Simulation summary

crystal; symmetry; system; method; result
Hf2S3Te; Ima2; -; MACE-MPA-0 (machine-learned potential); lowest optical phonon at the zone centre (negative if imaginary) 45.08 cm⁻¹
TiCo3Al2; P-3m1; -; PBEsol; "density of states within about 0.2 eV of the Fermi level 0.580 states/eV per atom; spin polarisation near the Fermi level 59.21 %; largest spin moment on one atom 0.378 μB"
WSnSe4; -; sheet; LDA; formation energy -0.2 eV/atom
HfZrSe2Te2; Pm; -; optB88-vdW; volume 29 Å³/atom
Cr2MoCN2; Amm2; -; r2SCAN; density of states at the Fermi level 0.566 states/eV per atom
AgPd2Au; Cmmm; -; LDA; lowest optical phonon at the zone centre (negative if imaginary) -45.08 cm⁻¹
HfSnP2I2; Pm; -2% biaxial strain in the (100) plane; PBE+D3(BJ); theoretical band gap 0.0 eV
anti-Ruddlesden-Popper Sr4Sb2O; I4/mmm; -; RPBE; theoretical band gap 1.3 eV